1. triclinic C8H16N2O8S2 in P-1, pressure: 6 GPa: r²SCAN+D3(BJ) (remark: doubtful: the cell isn't fully relaxed) conduction-band effective mass 3.78 m₀
2. tetragonal AlIr6Zr in P4/mmm, -2% axial strain in the [001] direction: GGA-PBEsol V/N 14.5 Å^3/atom
3. orthorhombic NiIrMnTa in Pmmm: GGA-PBEsol (remark: doubtful) spin-orbit-induced magnetic anisotropy energy (positive for an easy axis) -0.250 meV/atom, MCA energy density (+ easy axis, − easy plane) -3.044 MJ/m³
4. NiCu3Al3 in R3m: PET-OMat-S (machine-learned potential) G_Hill 42.21 GPa, Hill Young's modulus EH 113.3 GPa, C11 174.9 GPa, C12 100.9 GPa, C13 67.91 GPa, C33 260.7 GPa
5. PdNi2Sn in P4/mmm: PET-OMat-S (machine-learned potential) (remark: without LO-TO splitting) top zone-centre optical mode 236 1/cm
6. RbLi2YCl6 in R-3, on the lattice of RbLi2BiCl6: SevenNet-l3i5 (machine-learned potential) C44 4.47 GPa, ν (Hill average) 0.281, polycrystalline longitudinal sound velocity 3.092 km/s, transverse elastic wave velocity in the polycrystal 1.706 km/s, Debye temperature from elastic constants 180.0 K
7. orthorhombic PdIrSi2 in Pmc2_1: LAK V/N 14.9 Å^3/atom
8. monoclinic ordered NbReS3.5Te0.5 in Pm, [010] axis strained by +1.5%, remaining dimensions unchanged: HLE17 calculated direct band gap 0.834 eV